hexagonal ZnS by r²SCAN+rVV10 -> magnetic moment per atom 0.0 μB/atom
AlIn15Ag16Se16S16 (C2) by HSEsol -> magnetic moment per atom 0.0 μB/atom
Pt2YGe (Pnma) by DFT-r2SCAN -> magnetic moment per atom 0.0 μB/atom
NiNbB3 (Cmcm) by DFT-r2SCAN (remark: the magnetic order is undecided) -> magnetic moment per atom 0.0 μB/atom